Calculated properties

Hf(OEt)4 adsorbed on bare Co(0001) (non-dissociative adsorption, θ = 0.68 nm⁻²) was studied in rev-vdW-DF2, where its shortest Hf-Co bond length between adsorbate and surface equals 2.68 Å.